First-principles data

Formula & System & Functional & Remark & O 1s binding energy (referenced to the vacuum level of the adsorbate-free surface, calibrated to one measured line) [eV] & O 1s chemical shift referenced to the substrate's own O 1s line [eV] \\
\hline
pristine (-111) facet of m-HfO2 & surface O atom (bonded to 2 Hf, and to C of the adsorbate; level with the adsorbate-free surface's top heavy atom) beside intact adsorbed CF3COOH, adsorbate coverage of 0.76 per nm² & HSE06 ΔSCF on r2SCAN+rVV10 geometries & its lab check passed, but had no case like this; at best metastable, as a reacted form is lower; a bond of the surface opens & 537.14 & 1.65 \\
α-cristobalite SiO2(101) slab with single (Q3) silanols at a coverage of 4.9 nm⁻² & O atom (in C8H24N4O3Ta; bonded to C, O and Ta) of the adsorbed product of the step O-Ta(NMe2)4* + O3 → O-Ta(NMe2)3(NMeCH2-OOOH)* (earlier: Ta(NMe2)5 binds at O-H and loses NMe2 as HNMe2), adsorbate coverage of 0.61 per nm² & HSE06 ΔSCF on r2SCAN+rVV10 geometries & its lab check passed, but had no case like this; the product may have lower forms; less sure, as electrons probably drifted into a level that the hole pulls down & 539.04 & 1.08 \\